Computed values

When hexagonal VTe2 (P63mc) ((0001) plane strained biaxially by +2.25%, remaining dimensions unchanged) is calculated with HSE06 hybrid DFT (remark: doubtful), the magnetization M is 0.46 Bohr magnetons per atom. When trigonal Ba3FeSb2O6 (P-3m1) is calculated with PBEsol+SOC, the magnetization M is 0.34 Bohr magnetons per atom. When cubic NaMoIn2F6 (Fm-3m) is calculated with sX-LDA, the magnetization M is 0.30 Bohr magnetons per atom. We ran DFT (PBEsol) on orthorhombic Pt6Ni5Si (Cmmm) and found that its magnetization M is 0.32 Bohr magnetons per atom.